{"formula": "monoclinic Mn2Sn3O8(1 0 0) slab", "sg": "C2/m", "case": "10.0 Å film", "xc": "PBEsol", "work function φ [eV]": 4.4}
{"formula": "rhombohedral YScN2", "sg": "R3m", "case": "O_N center (site 8 of 8), 1 in 24", "xc": "r2SCAN", "energy of substitution [eV]": -3.3}